Formula	System	Functional	Remark	ε(0/-2) − E_VBM, a-La2O3 [eV]	CTL (0/-2) depth below the a-La2O3 CBM [eV]	ε(0/-2) − E_VBM, a-SiO2 [eV]	CTL (0/-2) depth below the a-SiO2 CBM [eV]
O_i near the a-La2O3/a-SiO2 interface	interface 1, 4.4 Å inside the a-La2O3, the +2 charge state binding to 2 La and 1 Si, the -2 state to 2 La and 1 Si	HSE06	one site in one model; includes a wider rearrangement of the stack; the defect moves or rebonds away from this site; its depth differs with its charge; this method missed its lab check	1.77	2.95	3.85	3.62